Calculated properties

Within PBEsol, monoclinic TlCu3Se2 in No. 12 is found to have an atomic volume of 18.8 A^3/atom.
Within RPA@r2SCAN, Cr5Ge in Cmmm is found to have a heat of formation of -0.02 eV atom⁻¹.